{"formula": "VCr5", "sg": "Cmmm", "case": "Va_Cr^{0} center (next to 4 Cr and 4 V), 24 atoms per supercell", "xc": "r2SCAN", "D(E) averaged from about 0.4 eV below to about 0.4 eV above EF [states/eV per atom]": 0.677}
{"formula": "SrPtNiGa2", "sg": "P4/nmm", "xc": "r2SCAN+SOC", "D(E) averaged from about 0.4 eV below to about 0.4 eV above EF [states/eV per atom]": 0.499}
{"formula": "ZrTaV2Ge2", "sg": "P4mm", "case": "Ti_Zr center, substitution level 1/4", "xc": "HSE06", "D(E) averaged from about 0.4 eV below to about 0.4 eV above EF [states/eV per atom]": 0.315}
{"formula": "o-MAX TiMo2AlC2", "xc": "HSE12s", "D(E) averaged from about 0.4 eV below to about 0.4 eV above EF [states/eV per atom]": 0.362}
{"formula": "Zr2NbPt9", "sg": "P4/mmm", "case": "Zn_Pt center (site 2 of 4), substitution level 1/18", "xc": "HSE06", "remark": "doubtful: the average over energy may be far from the value at the Fermi level itself, and can even change the other way", "D(E) averaged from about 0.4 eV below to about 0.4 eV above EF [states/eV per atom]": 0.590}
{"formula": "BaMoSbO6", "sg": "P312", "case": "Sb_i^{0} center, 27 atoms per supercell", "xc": "PBEsol", "remark": "doubtful: the cell isn't fully relaxed", "D(E) averaged from about 0.4 eV below to about 0.4 eV above EF [states/eV per atom]": 0.104}
{"formula": "Y2Sc6O", "sg": "Fm-3m", "case": "F_O center, substitution level 1/4", "xc": "HSE06", "D(E) averaged from about 0.4 eV below to about 0.4 eV above EF [states/eV per atom]": 1.164}
{"formula": "YCo3Cu2", "sg": "P6/mmm", "case": "Fe_Co center, substitution level 1/18", "xc": "HSE06", "D(E) averaged from about 0.4 eV below to about 0.4 eV above EF [states/eV per atom]": 0.288, "spin polarization around the Fermi energy [%]": 6.23, "total spin magnetic moment of the cell [Bohr magnetons]": 28.71, "highest spin moment of any atom [Bohr magnetons]": 3.233}
{"formula": "K2UBr6", "sg": "Fm-3m", "xc": "PBEsol+U", "remark": "doubtful", "D(E) averaged from about 0.4 eV below to about 0.4 eV above EF [states/eV per atom]": 0.467, "spin polarization around the Fermi energy [%]": 100}
{"formula": "Ir", "case": "Ir_i^{0} center, 27 atoms per supercell", "xc": "PBEsol", "D(E) averaged from about 0.4 eV below to about 0.4 eV above EF [states/eV per atom]": 0.926}
{"formula": "K3ScTa2O9", "sg": "P-3m1", "case": "W_Ta center, 25% W substitution", "xc": "HSE12s", "D(E) averaged from about 0.4 eV below to about 0.4 eV above EF [states/eV per atom]": 0.405}
{"formula": "CdSnAsSb", "sg": "R3m", "xc": "r2SCAN+SOC", "D(E) averaged from about 0.4 eV below to about 0.4 eV above EF [states/eV per atom]": 0.076}